DFT results

SiO2/Si(110) interface, Si atom (bonded to 4 Si at 2.35 to 2.36 Å; 8.6 Å into the Si from the interface) in a stack by PBEsol ΔSCF on HSE06 geometries (remark: atoms' shifts narrowly missed their lab check; one small model of the interface; the frozen core made Si's shifts 12% too large in test molecules) → Si 2p chemical shift from the average binding energy in the bulk-like region of the elemental Si 0.00 eV, initial-state Si 2p core-level shift with respect to the average line position in the Si interior 0.00 eV, Si 2p final-state shift vs. the mean BE inside the Si layer 0.00 eV